[r2SCAN+rVV10] bilayer of PtSSe (S-Pt-Se from the bottom) on PtSSe (Se-Pt-S from the bottom) midway between AcB CaB and AcB AbC stacking, site order: bottom to top, uppercase = anion (remark: not checked against measurements): energy relative to AcB CaB stacking = 26.31 meV per unit cell, interlayer spacing d (between the facing atomic planes) = 2.966 Å